Simulation summary

When a free-standing (110) slab of polar orthorhombic (Pca21) ZrO₂ with 8 cation layers (polar axis along c, 3 HF adsorbed on each surface per 37 Å² cell) is calculated with r2SCAN+rVV10 (remark: not checked against measurements), the surface stress f_xx (x along the 5.08 Å cell edge, tensile > 0) is -0.08 N/m, the in-plane surface stress normal to the 5.08 Å lattice vector (positive = tensile) is -0.19 N/m and the magnitude of the surface stress f_xy (x along the 5.08 Å cell edge) is 0.00 N/m.